Relaxed structures from a DFT study of these cases:
- a Si dangling bond (backed by three C) with added O near the interface of nitrided SiO2 on the polar faces of 4H-SiC
- a Si dangling bond (backed by three C) near the interface of nitrided SiO2 on the polar faces of 4H-SiC

They can include metastable forms and reference structures, such as a clean host or a free molecule. Learned potentials proposed many of the starting structures, and made any amorphous part.

A periodic cell (C83H2N13O63Si122, charge +1), relaxed in r2SCAN:
283
Lattice="11.0972 0 0 -0.4268 11.089 0 -0.4669 -0.38 26.8402" pbc="T T T"
C 7.989 0.703 0.55
C 2.029 2.059 0.716
C 3.29 7.289 0.693
C 0.212 7.949 0.684
C 10.132 2.941 0.798
C 6.344 6.517 0.755
N 5.009 1.38 0.928
C 1.22 5.059 0.865
N 8.379 8.789 0.889
N 5.41 9.569 0.869
N 2.455 10.252 0.944
N 10.548 10.973 0.9
N 7.099 3.61 0.975
N 4.198 4.286 0.975
N 9.255 5.826 1.009
Si 9.733 1.137 1.307
Si 5.032 7.855 1.276
Si 1.999 8.552 1.328
Si 10.052 9.291 1.292
Si 7.108 10.01 1.252
Si 1.581 0.326 1.36
Si 6.685 1.905 1.351
Si 3.761 2.59 1.359
Si 0.768 3.333 1.423
Si 8.782 4.137 1.429
Si 5.846 4.779 1.435
Si 2.949 5.516 1.425
Si 8.054 7.078 1.4
Si 4.144 10.76 1.359
Si -0.152 6.251 1.463
C 9.691 1.136 3.215
C 6.715 1.86 3.245
C 5 7.776 3.199
C 2 8.499 3.23
C 10.133 9.241 3.211
C 7.135 10.031 3.187
C 1.585 0.38 3.253
C 3.718 2.594 3.261
C 0.753 3.336 3.294
C 8.838 4.09 3.3
C 5.861 4.831 3.304
C 2.889 5.566 3.296
C -0.112 6.29 3.318
C 7.986 7.06 3.279
C 4.149 10.736 3.251
Si 8.845 10.489 3.84
Si 6.283 0.143 3.874
Si 3.294 0.873 3.889
Si 0.308 1.607 3.881
Si 8.414 2.355 3.885
Si 5.432 3.093 3.896
Si 2.461 3.833 3.911
Si 10.554 4.563 3.918
Si 7.563 5.331 3.917
Si 4.59 6.066 3.902
Si 1.599 6.79 3.904
Si 9.697 7.541 3.9
Si 6.706 8.3 3.855
Si 3.717 9.009 3.86
Si 0.731 9.74 3.87
C 6.284 0.142 5.782
C 3.3 0.878 5.789
C 0.311 1.611 5.778
C 8.42 2.354 5.782
C 5.44 3.098 5.79
C 2.457 3.841 5.802
C 10.558 4.572 5.802
C 7.565 5.327 5.802
C 4.589 6.068 5.797
C 1.598 6.795 5.801
C 9.698 7.54 5.792
C 6.704 8.286 5.771
C 3.721 9.008 5.776
C 0.74 9.738 5.776
C 8.846 10.483 5.753
Si 1.592 0.374 6.393
Si 9.7 1.114 6.384
Si 6.715 1.865 6.408
Si 3.736 2.605 6.408
Si 0.745 3.339 6.403
Si 8.841 4.086 6.397
Si 5.861 4.828 6.415
Si 2.887 5.57 6.415
Si -0.117 6.307 6.401
Si 7.988 7.053 6.407
Si 5.004 7.789 6.411
Si 2.02 8.515 6.419
Si 10.129 9.262 6.4
Si 7.138 10.004 6.394
Si 4.151 10.734 6.406
C 1.597 0.371 8.281
C 9.703 1.112 8.27
C 6.714 1.87 8.306
C 3.743 2.61 8.294
C 0.748 3.344 8.291
C 8.836 4.091 8.276
C 5.857 4.828 8.314
C 2.892 5.574 8.308
C -0.119 6.314 8.283
C 7.993 7.048 8.31
C 5.007 7.785 8.318
C 2.023 8.514 8.334
C 10.135 9.266 8.3
C 7.139 10.003 8.298
C 4.15 10.733 8.314
Si -0.104 -0.098 8.924
Si 7.999 0.643 8.917
Si 5.007 1.374 8.936
Si 2.044 2.086 8.886
Si 10.105 2.845 8.86
Si 7.14 3.599 8.932
Si 4.154 4.332 8.948
Si 1.175 5.101 8.888
Si 9.285 5.804 8.913
Si 6.284 6.551 8.934
Si 0.304 8.025 8.943
Si 8.429 8.78 8.916
Si 5.433 9.505 8.935
Si 3.31 7.288 8.968
Si 2.44 10.243 8.953
C 10.096 2.847 10.714
C -0.098 -0.088 10.837
C 8.004 0.655 10.821
C 5 1.372 10.84
C 2.052 2.077 10.755
C 7.143 3.606 10.837
C 1.178 5.116 10.755
C 9.294 5.796 10.819
C 8.432 8.787 10.816
C 4.153 4.335 10.865
C 6.297 6.549 10.85
C 3.314 7.285 10.926
C 0.293 8.022 10.858
C 5.437 9.503 10.856
C 2.433 10.237 10.872
Si 0.74 3.343 11.155
Si 9.725 1.159 11.428
Si 6.705 1.881 11.444
Si 8.872 4.067 11.437
Si 8.029 7.043 11.378
Si 7.152 10.028 11.403
Si 1.598 0.405 11.504
Si 3.71 2.606 11.47
Si 5.865 4.822 11.487
Si 2.85 5.538 11.504
Si -0.107 6.281 11.484
Si 5.046 7.777 11.491
Si 1.987 8.512 11.501
Si 10.135 9.29 11.463
Si 4.144 10.738 11.467
C 0.723 3.332 12.882
C 9.733 1.191 13.332
C 6.686 1.878 13.318
C 8.054 7.035 13.251
C 7.148 10.055 13.311
C 3.687 2.617 13.385
C 8.893 4.058 13.364
C 5.889 4.835 13.411
C 2.786 5.485 13.434
C -0.128 6.254 13.449
C 1.925 8.499 13.382
C 10.108 9.322 13.377
C 4.138 10.714 13.361
C 1.59 0.425 13.503
C 4.839 7.684 13.602
Si 6.947 8.335 13.79
Si 0.359 1.849 13.908
Si 8.405 2.363 13.938
Si 2.195 3.728 13.903
Si -0.381 4.385 13.916
Si 7.642 5.322 13.932
Si 8.847 10.592 13.944
Si 6.246 0.164 13.966
Si 3.33 0.899 14.023
Si 5.424 3.115 14.015
Si 9.716 7.589 13.959
Si 3.586 9.039 13.976
Si 4.478 5.875 14.102
Si 1.556 6.74 14.102
Si 0.692 9.764 14.086
O 5.791 7.97 14.832
C 0.725 3.301 15.209
O 7.913 5.477 15.536
O 3.639 0.966 15.644
O 8.394 2.187 15.576
O 3.381 9.049 15.587
O 8.552 10.738 15.572
N 6.307 0.394 15.701
O 4.449 5.594 15.724
N 9.411 7.811 15.656
N 5.391 3.079 15.775
N 0.659 9.448 15.83
N 1.604 6.826 15.871
Si 7.925 0.753 16.213
Si 5.059 1.445 16.32
H 0.711 3.272 16.297
Si 2.06 8.476 16.331
Si 8.949 6.333 16.436
O 10.333 5.469 16.659
Si 10.399 8.801 16.711
Si 4.993 4.458 16.769
Si 0.579 6.272 17.182
O 6.106 5.174 17.71
O -0.03 7.695 17.707
O 7.911 0.851 17.787
O 8.202 6.771 17.765
O 2.53 8.437 17.848
O 9.68 9.69 17.849
O 4.902 1.484 17.932
O 3.909 3.891 17.861
Si 6.853 6.343 18.542
O 1.124 5.667 18.6
O 5.942 7.671 18.702
O 0.279 0.615 18.81
Si 3.988 2.551 18.786
O 2.5 1.967 18.979
Si 9.983 10.466 19.239
Si 7.602 0.383 19.302
O 6.018 10.329 19.34
Si 2.445 8.848 19.396
O 2.073 10.417 19.431
Si 1.699 0.727 19.591
O 8.992 -0.214 19.826
Si 5.521 8.826 19.762
O 7.418 5.792 19.941
Si 0.659 6.362 20.04
O 3.931 8.749 20.003
O 7.38 1.742 20.14
O 10.12 6.204 20.116
O 1.401 7.825 20.108
O 4.619 2.776 20.24
O -0.399 9.794 20.566
Si 8.787 5.508 20.764
O 8.914 3.882 20.873
O 1.36 0.869 21.181
O 6.206 8.431 21.162
Si 7.904 2.701 21.354
O 1.178 5.629 21.391
Si 5.122 2.601 21.765
Si 0.183 10.66 21.841
O 6.537 3.379 21.922
O 5.437 1.059 22.172
O 8.56 6.136 22.223
O 7.566 10.414 22.165
O 8.641 1.819 22.497
Si 6.584 9.192 22.523
O 10.5 0.008 22.792
O 3.972 3.108 22.762
O 1.255 9.901 22.792
Si 8.947 0.31 23.007
Si 1.286 5.769 22.998
O 5.29 9.795 23.274
O 2.344 6.908 23.437
Si 7.72 6.602 23.502
O 7.325 8.154 23.468
Si 5.267 0.227 23.552
O 1.821 4.362 23.556
O 6.39 5.693 23.669
O -0.106 6.124 23.729
O 3.704 0.221 23.875
Si 3.176 3.655 24.047
Si 2.023 10.349 24.157
O 8.6 -0.002 24.575
O 4.583 7.311 24.695
O 6.123 0.863 24.794
O 4.191 4.674 24.787
Si 5.289 5.854 24.831
O 8.63 6.524 24.816
Si 2.985 7.515 24.784
O 2.559 9.047 24.927
O 1.493 0.12 25.128
O 2.645 2.525 25.076
Si 10.123 6.047 25.093
O -0.058 2.15 25.207
O 8.266 2.362 25.349
Si 7.591 0.863 25.516
O 9.984 4.464 25.462
Si 1.418 1.644 25.679
Si 9.732 2.906 25.817
O 2.523 6.696 26.119
O -0.288 7.142 26.117
O 6.129 5.859 26.207
H 0.798 4.685 26.615

A periodic cell (C83H2N13O63Si122, charge +1), relaxed in r2SCAN:
283
Lattice="11.0972 0 0 -0.4268 11.089 0 -0.4669 -0.38 26.8402" pbc="T T T"
C 7.988 0.702 0.549
C 2.03 2.058 0.715
C 3.292 7.288 0.691
C 0.216 7.948 0.686
C 10.133 2.94 0.797
C 6.343 6.516 0.758
N 5.012 1.378 0.926
C 1.222 5.057 0.863
N 8.382 8.787 0.888
N 5.413 9.566 0.867
N 2.458 10.25 0.941
N 10.55 10.971 0.898
N 7.101 3.608 0.974
N 4.201 4.284 0.973
N 9.258 5.824 1.007
Si 9.735 1.135 1.306
Si 5.033 7.853 1.28
Si 2.002 8.551 1.329
Si 10.054 9.289 1.293
Si 7.11 10.007 1.253
Si 1.584 0.324 1.36
Si 6.687 1.903 1.353
Si 3.764 2.588 1.36
Si 0.769 3.332 1.424
Si 8.783 4.136 1.431
Si 5.849 4.777 1.437
Si 2.952 5.514 1.423
Si 8.056 7.076 1.4
Si 4.147 10.758 1.36
Si -0.15 6.25 1.464
C 9.694 1.133 3.214
C 6.719 1.856 3.245
C 5.003 7.773 3.2
C 2.004 8.497 3.229
C 10.137 9.238 3.211
C 7.139 10.028 3.186
C 1.589 0.377 3.252
C 3.722 2.591 3.26
C 0.756 3.333 3.293
C 8.841 4.088 3.3
C 5.865 4.827 3.304
C 2.893 5.564 3.294
C -0.108 6.287 3.318
C 7.989 7.056 3.278
C 4.152 10.733 3.25
Si 8.849 10.486 3.842
Si 6.287 0.14 3.875
Si 3.299 0.869 3.889
Si 0.311 1.604 3.882
Si 8.418 2.352 3.886
Si 5.436 3.089 3.897
Si 2.465 3.829 3.911
Si 10.558 4.56 3.919
Si 7.567 5.328 3.918
Si 4.594 6.063 3.903
Si 1.603 6.787 3.904
Si 9.701 7.537 3.901
Si 6.71 8.297 3.856
Si 3.721 9.006 3.861
Si 0.734 9.737 3.871
C 6.29 0.137 5.781
C 3.306 0.873 5.788
C 0.316 1.607 5.779
C 8.426 2.349 5.782
C 5.446 3.093 5.79
C 2.463 3.836 5.8
C 10.564 4.568 5.801
C 7.571 5.323 5.802
C 4.595 6.064 5.795
C 1.604 6.791 5.799
C 9.703 7.535 5.792
C 6.709 8.282 5.77
C 3.726 9.004 5.775
C 0.744 9.734 5.775
C 8.851 10.479 5.754
Si 1.598 0.37 6.393
Si 9.705 1.109 6.386
Si 6.721 1.859 6.41
Si 3.743 2.599 6.407
Si 0.752 3.336 6.403
Si 8.848 4.081 6.397
Si 5.866 4.823 6.415
Si 2.892 5.565 6.414
Si -0.111 6.303 6.401
Si 7.993 7.048 6.409
Si 5.009 7.785 6.412
Si 2.026 8.512 6.419
Si 10.134 9.257 6.402
Si 7.143 9.999 6.397
Si 4.157 10.729 6.409
C 1.605 0.365 8.28
C 9.709 1.105 8.272
C 6.724 1.862 8.307
C 3.751 2.603 8.292
C 0.757 3.34 8.291
C 8.846 4.085 8.274
C 5.865 4.821 8.312
C 2.899 5.568 8.304
C -0.11 6.309 8.284
C 7.998 7.042 8.309
C 5.012 7.78 8.313
C 2.03 8.51 8.329
C 10.139 9.259 8.302
C 7.144 9.996 8.299
C 4.16 10.726 8.315
Si -0.097 -0.104 8.922
Si 8.006 0.631 8.925
Si 5.016 1.366 8.937
Si 2.054 2.08 8.885
Si 10.115 2.839 8.859
Si 7.15 3.592 8.929
Si 4.161 4.325 8.945
Si 1.186 5.098 8.889
Si 9.291 5.8 8.912
Si 6.285 6.546 8.936
Si 0.315 8.022 8.942
Si 8.43 8.773 8.921
Si 5.441 9.495 8.946
Si 3.317 7.284 8.968
Si 2.451 10.237 8.953
C 10.113 2.839 10.714
C -0.088 -0.096 10.835
C 8.013 0.637 10.831
C 5.013 1.366 10.841
C 2.064 2.071 10.753
C 7.159 3.598 10.832
C 1.194 5.114 10.761
C 9.302 5.793 10.815
C 6.29 6.542 10.843
C 8.432 8.775 10.819
C 4.162 4.327 10.86
C 3.323 7.28 10.905
C 0.307 8.02 10.861
C 5.442 9.488 10.863
C 2.447 10.232 10.873
Si 0.757 3.339 11.155
Si 9.734 1.15 11.425
Si 6.721 1.873 11.442
Si 8.89 4.06 11.428
Si 8.014 7.031 11.381
Si 10.134 9.281 11.444
Si 7.148 10.005 11.446
Si 1.611 0.398 11.496
Si 3.724 2.599 11.466
Si 5.875 4.815 11.472
Si 2.874 5.545 11.504
Si -0.098 6.279 11.469
Si 5.039 7.766 11.534
Si 2.013 8.503 11.498
Si 4.162 10.728 11.472
C 0.762 3.342 12.883
C 8.034 7.011 13.235
C 9.758 1.186 13.326
C 6.709 1.88 13.316
C 7.154 10.019 13.349
C 3.706 2.609 13.383
C 8.927 4.047 13.359
C 5.908 4.821 13.387
C 1.996 8.494 13.392
C 10.113 9.302 13.363
C 4.164 10.713 13.368
C 1.608 0.417 13.498
C 2.856 5.518 13.451
C -0.105 6.255 13.47
C 5.07 7.75 13.57
Si 9.68 7.557 13.847
Si 0.386 1.848 13.903
Si 8.429 2.357 13.929
Si 2.24 3.742 13.905
Si -0.352 4.377 13.918
Si 7.655 5.294 13.888
Si 8.844 10.586 13.93
Si 6.283 0.159 13.954
Si 3.355 0.886 14.019
Si 5.44 3.116 14.002
Si 6.889 8.269 13.972
Si 3.711 9.006 13.991
Si 0.706 9.751 14.042
Si 4.589 5.961 14.1
Si 1.597 6.747 14.089
C 0.758 3.302 15.208
O 7.842 5.402 15.525
O 3.667 0.956 15.644
O 8.418 2.189 15.572
N 9.095 7.846 15.636
O 7.654 8.27 15.566
O 3.397 9.026 15.605
O 8.656 10.77 15.584
N 6.343 0.39 15.701
O 4.562 5.655 15.732
N 5.404 3.085 15.766
N 0.582 9.416 15.786
N 1.607 6.836 15.868
Si 7.967 0.75 16.207
Si 5.087 1.446 16.312
H 0.743 3.27 16.297
Si 2.03 8.489 16.296
Si 8.865 6.223 16.441
O 10.32 5.493 16.507
Si 10.3 8.896 16.701
Si 5.011 4.461 16.759
Si 0.536 6.297 17.125
O -0.212 7.674 17.585
O 7.94 0.851 17.785
O 3.895 3.895 17.828
O 6.102 5.131 17.768
O 8.234 6.63 17.823
O 2.368 8.519 17.84
O 4.918 1.497 17.927
O 9.622 9.728 17.887
O 1.04 5.719 18.563
Si 6.842 6.306 18.587
O 5.985 7.673 18.683
O 0.306 0.609 18.798
Si 3.993 2.565 18.768
O 2.506 1.978 18.978
Si 7.596 0.404 19.296
O 6.034 10.325 19.327
Si 9.973 10.511 19.27
Si 2.412 8.872 19.401
O 2.101 10.448 19.527
Si 1.706 0.752 19.615
Si 5.523 8.823 19.737
O 8.998 -0.136 19.862
O 3.925 8.708 19.914
O 7.373 5.808 20.015
Si 0.613 6.382 20.036
O 7.339 1.762 20.123
O 10.079 6.219 20.128
O 1.354 7.845 20.091
O 4.614 2.799 20.227
O -0.409 9.821 20.58
Si 8.765 5.505 20.796
O 8.898 3.878 20.866
O 1.319 0.916 21.191
O 6.16 8.435 21.159
Si 7.88 2.701 21.347
O 1.155 5.648 21.376
Si 5.108 2.61 21.755
O 6.522 3.387 21.924
Si 0.172 10.69 21.856
O 5.425 1.067 22.163
O 7.563 10.391 22.157
O 8.571 6.11 22.265
O 8.614 1.805 22.48
Si 6.562 9.185 22.521
O 3.954 3.111 22.748
O 10.485 0.016 22.809
O 1.257 9.928 22.784
Si 8.926 0.301 23.004
Si 1.27 5.777 22.989
O 5.282 9.808 23.276
O 2.33 6.913 23.428
O 1.807 4.365 23.532
Si 7.712 6.593 23.526
O 7.299 8.138 23.458
Si 5.262 0.242 23.551
O 6.389 5.674 23.681
O -0.117 6.13 23.727
O 3.699 0.236 23.876
Si 3.159 3.658 24.034
Si 2.023 10.359 24.157
O 8.574 -0.01 24.568
O 4.578 7.307 24.669
O 6.116 0.881 24.791
O 4.173 4.675 24.776
Si 5.276 5.849 24.83
O 8.625 6.542 24.838
Si 2.981 7.516 24.775
O 2.56 9.051 24.912
O 1.488 0.122 25.129
O 2.63 2.531 25.065
Si 10.119 6.051 25.099
O -0.063 2.151 25.205
O 8.267 2.359 25.344
Si 7.582 0.866 25.518
O 9.977 4.465 25.454
Si 1.412 1.646 25.681
Si 9.729 2.908 25.817
O 2.529 6.701 26.113
O -0.28 7.141 26.117
O 6.111 5.859 26.207
H 0.798 4.684 26.612

A periodic cell (C83H2N13O63Si122, charge +1), relaxed in r2SCAN:
283
Lattice="11.0972 0 0 -0.4268 11.089 0 -0.4669 -0.38 26.8402" pbc="T T T"
C 7.985 0.703 0.544
C 2.025 2.059 0.713
C 6.34 6.513 0.75
C 3.283 7.286 0.687
C 0.208 7.947 0.679
C 10.129 2.94 0.794
N 5.005 1.377 0.925
C 1.215 5.057 0.863
N 8.375 8.787 0.887
N 5.405 9.568 0.866
N 2.45 10.251 0.943
N 10.543 10.971 0.898
N 7.094 3.607 0.972
N 4.192 4.283 0.974
N 9.249 5.824 1.008
Si 7.104 10.01 1.245
Si 9.727 1.137 1.3
Si 6.681 1.901 1.345
Si 5.027 7.854 1.27
Si 1.993 8.554 1.326
Si 10.046 9.291 1.288
Si 1.576 0.326 1.353
Si 3.756 2.587 1.355
Si 0.763 3.33 1.419
Si 8.776 4.134 1.424
Si 5.841 4.776 1.43
Si 2.944 5.513 1.421
Si 8.049 7.077 1.397
Si 4.139 10.759 1.355
Si -0.159 6.248 1.459
C 1.579 0.377 3.249
C 9.685 1.133 3.212
C 6.71 1.855 3.241
C 4.993 7.771 3.193
C 1.993 8.496 3.227
C 10.127 9.238 3.208
C 7.129 10.028 3.183
C 4.143 10.733 3.248
C 3.713 2.59 3.258
C 0.746 3.333 3.291
C 8.831 4.087 3.296
C 5.855 4.827 3.3
C 2.882 5.562 3.293
C -0.119 6.286 3.314
C 7.979 7.056 3.276
Si 8.837 10.488 3.839
Si 6.276 0.14 3.873
Si 3.287 0.869 3.887
Si 0.299 1.605 3.88
Si 8.406 2.352 3.883
Si 5.426 3.088 3.894
Si 2.453 3.828 3.908
Si 10.546 4.56 3.916
Si 7.556 5.328 3.914
Si 4.583 6.062 3.899
Si 1.591 6.785 3.902
Si 9.69 7.538 3.899
Si 6.699 8.298 3.853
Si 3.711 9.007 3.858
Si 0.721 9.74 3.869
C 6.278 0.135 5.779
C 3.293 0.871 5.787
C 0.303 1.604 5.776
C 8.414 2.348 5.781
C 5.434 3.091 5.787
C 2.45 3.832 5.796
C 10.551 4.567 5.799
C 7.559 5.322 5.799
C 4.582 6.061 5.791
C 1.59 6.789 5.797
C 9.69 7.535 5.789
C 6.697 8.28 5.766
C 3.713 9.002 5.771
C 0.73 9.734 5.772
C 8.838 10.477 5.751
Si 1.585 0.369 6.395
Si 9.693 1.106 6.389
Si 6.71 1.855 6.412
Si 3.73 2.597 6.408
Si 0.739 3.333 6.402
Si 8.836 4.081 6.4
Si 5.855 4.82 6.415
Si 2.88 5.56 6.41
Si -0.124 6.301 6.404
Si 7.981 7.047 6.41
Si 4.998 7.781 6.412
Si 2.013 8.51 6.418
Si 10.121 9.255 6.406
Si 7.131 9.995 6.4
Si 4.145 10.726 6.409
C 1.588 0.364 8.281
C 9.692 1.102 8.272
C 6.708 1.861 8.306
C 3.736 2.602 8.292
C 0.738 3.336 8.288
C 8.829 4.087 8.276
C 5.85 4.821 8.307
C 2.881 5.562 8.293
C -0.13 6.309 8.284
C 7.983 7.044 8.307
C 4.995 7.777 8.308
C 2.009 8.512 8.322
C 10.122 9.259 8.303
C 7.129 9.993 8.298
C 4.143 10.726 8.31
Si -0.112 -0.108 8.936
Si 7.99 0.625 8.936
Si 5.001 1.362 8.942
Si 2.038 2.078 8.891
Si 10.097 2.835 8.865
Si 7.134 3.589 8.936
Si 4.149 4.324 8.949
Si 1.168 5.094 8.889
Si 9.272 5.802 8.928
Si 6.277 6.543 8.942
Si 8.416 8.77 8.938
Si 5.425 9.492 8.948
Si 3.295 7.275 8.957
Si 0.297 8.019 8.952
Si 2.436 10.233 8.959
C 10.087 2.836 10.715
C -0.106 -0.096 10.842
C 7.989 0.632 10.833
C 4.993 1.367 10.838
C 2.047 2.069 10.757
C 7.138 3.598 10.832
C 1.166 5.108 10.752
C 9.277 5.797 10.829
C 6.276 6.545 10.837
C 8.418 8.78 10.831
C 5.417 9.486 10.849
C 4.148 4.33 10.86
C 3.281 7.272 10.866
C 0.283 8.018 10.862
C 2.426 10.232 10.87
Si 0.725 3.343 11.159
Si 9.707 1.146 11.446
Si 8.863 4.066 11.446
Si 7.99 7.052 11.438
Si 1.59 0.397 11.517
Si 6.7 1.875 11.454
Si 3.706 2.605 11.477
Si 5.864 4.827 11.493
Si 2.843 5.544 11.502
Si -0.123 6.281 11.497
Si 4.993 7.757 11.504
Si 1.988 8.5 11.501
Si 10.119 9.284 11.485
Si 7.121 9.999 11.472
Si 4.143 10.729 11.477
C 0.744 3.32 12.884
C 9.731 1.169 13.34
C 6.688 1.882 13.319
C 8.013 7.043 13.29
C 3.694 2.613 13.381
C 8.909 4.042 13.356
C 5.908 4.832 13.405
C 2.824 5.502 13.432
C -0.121 6.244 13.448
C 4.962 7.719 13.417
C 1.974 8.484 13.38
C 10.119 9.314 13.389
C 7.115 9.998 13.353
C 4.144 10.714 13.363
C 1.598 0.416 13.502
Si 0.357 1.838 13.915
Si 8.406 2.357 13.946
Si 2.214 3.74 13.909
Si -0.376 4.383 13.925
Si 7.664 5.334 13.946
Si 6.262 0.155 13.972
Si 3.34 0.891 14.029
Si 5.426 3.13 14.016
Si 9.671 7.596 13.971
Si 3.694 8.992 13.956
Si 8.801 10.554 13.964
Si 4.553 5.971 14.085
Si 1.571 6.74 14.107
Si 6.707 8.259 14.052
Si 0.721 9.748 14.093
C 0.732 3.302 15.207
O 7.991 5.404 15.546
O 3.645 0.973 15.647
O 8.396 2.187 15.579
O 6.704 8.082 15.617
O 3.475 8.962 15.569
O 8.576 10.75 15.593
N 6.309 0.418 15.704
O 4.503 5.653 15.705
N 9.512 7.777 15.677
N 5.383 3.105 15.768
N 0.73 9.434 15.832
N 1.636 6.807 15.873
Si 7.931 0.747 16.22
Si 5.066 1.467 16.319
H 0.712 3.279 16.296
Si 2.133 8.447 16.322
Si 8.972 6.321 16.447
O 10.368 5.459 16.68
Si -0.631 8.792 16.723
Si 5.01 4.5 16.755
Si 0.609 6.263 17.192
O 6.131 5.186 17.706
O 0.028 7.694 17.731
O 7.92 0.869 17.794
O 3.918 3.929 17.848
O 8.264 6.743 17.797
O 2.589 8.428 17.843
O 9.752 9.704 17.843
O 4.911 1.519 17.93
Si 6.879 6.362 18.529
O 1.157 5.661 18.612
O 5.961 7.679 18.712
O 0.283 0.654 18.84
Si 3.999 2.591 18.776
O 2.517 1.99 18.981
Si 10.008 10.479 19.238
Si 7.618 0.386 19.302
O 6.024 10.347 19.349
Si 2.47 8.856 19.385
O 2.076 10.424 19.39
Si 1.723 0.742 19.588
O 9.003 -0.236 19.814
Si 5.538 8.837 19.758
O 7.422 5.807 19.945
Si 0.679 6.375 20.036
O 3.948 8.774 20.016
O 10.14 6.217 20.123
O 1.427 7.836 20.105
O 7.408 1.74 20.154
O 4.632 2.813 20.234
O -0.377 9.806 20.569
Si 8.796 5.525 20.754
O 8.926 3.898 20.876
O 1.414 0.864 21.188
O 6.227 8.446 21.161
Si 7.922 2.714 21.356
O 1.196 5.643 21.392
Si 5.132 2.616 21.755
Si 0.208 10.668 21.839
O 6.551 3.382 21.93
O 5.431 1.069 22.16
O 8.572 6.149 22.221
O 7.583 10.434 22.172
O 8.662 1.839 22.508
Si 6.601 9.208 22.518
O 10.524 0.03 22.787
O 3.985 3.12 22.762
O 1.264 9.897 22.801
Si 8.971 0.328 23.006
Si 1.298 5.778 22.994
O 5.303 9.806 23.269
O 2.357 6.915 23.441
Si 5.273 0.236 23.538
Si 7.727 6.617 23.492
O 7.338 8.172 23.472
O 1.828 4.371 23.56
O 6.392 5.713 23.663
O -0.093 6.134 23.729
O 3.714 0.224 23.883
Si 3.184 3.662 24.043
Si 2.032 10.352 24.16
O 8.624 0.016 24.578
O 4.589 7.319 24.721
O 6.132 0.873 24.782
O 4.197 4.682 24.791
Si 5.297 5.861 24.828
O 8.633 6.529 24.812
Si 2.99 7.522 24.787
O 2.563 9.053 24.941
O 1.5 0.125 25.131
O 2.65 2.534 25.077
Si 10.126 6.051 25.083
O -0.057 2.156 25.206
O 8.263 2.376 25.351
Si 7.596 0.871 25.505
O 9.989 4.471 25.464
Si 1.422 1.65 25.672
Si 9.733 2.913 25.811
O 2.516 6.696 26.119
O -0.288 7.147 26.116
O 6.138 5.854 26.207
H 0.793 4.682 26.613
